DFT results

Formula, Symmetry, System, Method, Remark, Defect formation enthalpy ΔH_f [eV]
Al1 Ga1 In2 Sb4, Pmm2, "neutral antisite Al on the In sublattice (Al_{In}), 32-atom cell, from the pure elements", GGA-PBE, -, -0.08
4H-NbSe2, P-6m2, "neutral Se vacancy (site 3 of 4), 36-atom cell, Se-rich", r2SCAN+D3(BJ), -, 2.49
Ir1 Si4 Ti3, Pm, "neutral Ti-site vacancy (V_{Ti}) (site 1 of 3), 32-atom cell, from the pure elements", r²SCAN, -, 2.00
fluorite-type PtAl2, Fm-3m, "neutral Al-on-Pt antisite, 24-atom cell, Al-rich", r²SCAN, doubtful: it includes the strain energy of another functional's geometry, 0.10
Mo1 Te4 W1, P-6m2, "neutral H interstitial defect (H_{i}), 24-atom cell, from the pure elements", optB88-vdW, doubtful: it includes the strain energy of another functional's geometry, 0.58
Al2 C1 Ca1 Ge1, P3m1, "neutral Ge-site vacancy (V_{Ge}), 30-atom cell, from the pure elements", MACE-MPA-0 (machine-learned potential), doubtful: it relaxed to a cell whose proportions differ from the given one's by over 8%, 0.61
InGaAlSb3, P3m1, "neutral Sb vacancy (next to 3 Al and 1 Ga), 24-atom cell, from the pure elements", GGA-PBE, -, 3.09
Ge1 Sb2 Se4, R3m, "neutral Ge-site vacancy (V_{Ge}), 28-atom cell, from the pure elements", vdW-DF-cx, doubtful: it includes the strain energy of another functional's geometry, 1.68
Al6 Pd1 Zn1, Pmmm, "neutral antisite Pd on the Al sublattice (Pd_{Al}) (site 3 of 3), 32-atom cell, from the pure elements", MACE-MPA-0 (machine-learned potential), -, -1.36
Al2 Ru1, Fddd, "neutral antisite Al on the Ru sublattice (Al_{Ru}), 24-atom cell, Ru-rich", SevenNet-0 (machine-learned potential), -, 3.18
Ba2 O3 Pd1, Immm, "neutral Pd-site vacancy (V_{Pd}), 30-atom cell, from the pure elements", r²SCAN, doubtful: it includes the strain energy of another functional's geometry, 2.02
CdBiO2Cl, -, "neutral Bi vacancy in a sheet, 20-atom cell, from the pure elements", MACE-MPA-0 (machine-learned potential), -, 4.96